When Sn interstitial in a-Ru46W28N26 (atom relaxed after insertion at the largest voids, unweighted mean over sites) is calculated with r2SCAN meta-GGA (remark: a learned potential made the glass), the QB(Sn), relaxed site is 0.63 e, the Bader volume of Sn at its equilibrium site is 17.4 Å^3, the local magnetic moment of Sn in the relaxed position is 0 μ_B and the nearest-neighbor distance of Sn in the relaxed structure is 2.44 Å.